Hf on In's site near the interface of amorphous HfO2 on amorphous In2O3, 4.1 Å into the amorphous In2O3 from interface 1, at a site bonded to 6 O | HISS (remark: one site in one model; shallow levels aren't counted) | stable charge state across the a-In2O3 band gap: 1 e